gaseous Ti(OMe)2⁻, doublet, anion of: dimethoxotitanium
functional: r2SCAN-D4//ωB97X-D3(BJ)
relative electronic energy of the quartet state (doublet = 0): 0.35 eV

gaseous IrH2F⁺, doublet, cation of: fluorodihydridoiridium
functional: r2SCAN-D4//ωB97X-D3(BJ)
relative electronic energy of the quartet state (doublet = 0): 0.64 eV

gaseous IrCl(NH2), name: amidochloroiridium
functional: r2SCAN-D4//ωB97X-D3(BJ)
remark: a ground state's spin is unsure
relative electronic energy of the quartet state (doublet = 0): 0.07 eV

gaseous MnCl(CO)3⁻, doublet, anion of: tricarbonylchloromanganese
functional: ωB97M-V//ωB97X-D3(BJ)
relative electronic energy of the quartet state (doublet = 0): 0.28 eV

gaseous MoCp(OMe)2, name: (cyclopentadienyl)dimethoxomolybdenum
functional: r2SCAN-D4//ωB97X-D3(BJ)
relative electronic energy of the quartet state (doublet = 0): 0.05 eV

gaseous TaCl2(OMe)⁻, doublet, anion of: dichloro(methoxo)tantalum
functional: r2SCAN-D4//ωB97X-D3(BJ)
relative electronic energy of the quartet state (doublet = 0): 0.11 eV

gaseous Ti(OtBu)2⁻, doublet, anion of: bis(tert-butoxo)titanium
functional: PBE0-D3(BJ)//ωB97X-D3(BJ)
relative electronic energy of the quartet state (doublet = 0): 0.38 eV

gaseous MoBr2(CO)3⁺, doublet, cation of: dibromotricarbonylmolybdenum
functional: r2SCAN-D4//ωB97X-D3(BJ)
relative electronic energy of the quartet state (doublet = 0): 0.40 eV